First-principles data

compound; system; functional; remark; initial-state O 1s core-level shift (CLS) from the mean O binding energy in the defect-free film [eV]; initial-state O 1s core-level binding energy shift relative to the same atom in the defect-free structure [eV]
amorphous In-Ga-Zn-O (In:Ga:Zn = 3:1:1); "O atom (bonded to 2 In and 2 Zn; 2.98 Å from the defect) at interstitial H (charge -1; as H on metal; nearest metals Zn at 1.6 Å, In at 2.3 Å, In at 2.6 Å, Zn at 3.7 Å and Ga at 3.7 Å)"; DFT (r2SCAN); "not checked against measurements; a learned potential made the glass; usually not the lowest form at this charge; includes a lasting rearrangement of the glass; without the cell's charged background, about 0.2 eV higher per unit of positive charge; with the core hole its sign may differ"; -0.03; 0.05